Computed values

α-cristobalite SiO2(101) with a single-silanol density of 4.9 nm⁻², reaction O-SiH2(NHtBu)* + HCOOH → O-SiH2(O2CH)* + tBuNH2 (co-reactant's ligand exchange; following O-H* + SiH2(NHtBu)2 → O-SiH2(NHtBu)* + tBuNH2; the grafted Si is bonded to one O of the surface), cell area 1.63 nm² by HSE06-D3(BJ)//r2SCAN+rVV10 (remark: the saddle covers only a later part of the step) -> theoretical thin-slab band gap including surface states at the transition state 6.43 eV